First-principles data

| Formula | Space group | Case | Theory | Remark | Result |
|---|---|---|---|---|---|
| rock-salt NaF | - | Hg on the Na site, on 1 of 16 sublattice sites | r2SCAN | doubtful: it includes the strain energy of another functional's geometry | energy of substitution 5.03 eV |
| SnSi2Ge3 | P3m1 | (11-20) facet, H-terminated 6.1 Å slab | MACE-MPA-0 (machine-learned potential) | - | surface energy referenced to the bulk and molecular H2 0.210 J/m^2 |